Calculations on the GeSiN2O (010) surface (Cm) (6.0 Å film) with PET-OMAD-S (machine-learned potential) yield a surface energy σ of 1.90 J/m^2.

Calculations on the dhcp Al (0001) surface (16.5 Å film) with LDA (remark: doubtful: it includes the strain energy of another functional's geometry) yield a surface energy σ of 0.98 J/m^2. In experiments on Al (Fm-3m), the mean surface energy is 0.98 J/m² (solid-vapor surface).

Calculations on the Al4P2AsSb (010) surface (Cm) (4.1 Å film) with PBE yield a surface energy σ of 0.53 J/m^2.

Calculations on the InGa3AlAs5 (010) surface (Imm2) (8.1 Å film) with PBEsol yield a surface energy σ of 0.67 J/m^2.

Calculations on the KAlTi2O6 (110) surface (Amm2) (6.4 Å film) with MACE-MPA-0 (machine-learned potential) yield a surface energy σ of 0.99 J/m^2.

With PBEsol, we obtain for the PbSnSSe (11-20) surface (R3m) (12.6 Å film) a surface energy σ of 0.29 J/m^2.

With MACE-MPA-0 (machine-learned potential), we obtain for the AgReO4 scheelite (001) surface (5.8 Å film) a surface energy σ of 0.21 J/m^2.

With r2SCAN, we obtain for the (11-20) surface of RbCd4As3 (R-3m) (11.2 Å film) (remark: doubtful: it includes the strain energy of another functional's geometry) a surface energy σ of 0.44 J/m^2.

With r2SCAN, we obtain for the HfWO4 (010) surface (Cmmm) (3.5 Å film) (remark: doubtful: it includes the strain energy of another functional's geometry) a surface energy σ of 1.31 J/m^2.

Calculations on the ordered Cd0.5Zn0.5Te (11-20) surface (P3m1) (6.8 Å film) with PBE yield a surface energy σ of 0.18 J/m^2.

With r2SCAN, we obtain for the (10-10) surface of MgZnO2 (R-3m) (4.3 Å film) a surface energy σ of 2.13 J/m^2.

Calculations on the CuPt-type In0.5Al0.5P (11-20) surface (8.0 Å film) with PET-OMat-S (machine-learned potential) yield a surface energy σ of 0.67 J/m^2.

With r2SCAN, we obtain for the Pb3Cd2Se5 (010) surface (C2/m) (6.0 Å film) a surface energy σ of 0.17 J/m^2.

With PBE, we obtain for the fcc Rh (111) surface (8.7 Å film) a surface energy σ of 1.99 J/m^2.

Calculations on the Fe4Ni (110) surface (I4/m) (13.3 Å film) with PBEsol yield a surface energy σ of 3.00 J/m^2.

With LDA, we obtain for the (001) surface of HfOS (P213) (8.4 Å film) (remark: doubtful: it includes the strain energy of another functional's geometry) a surface energy σ of 1.80 J/m^2.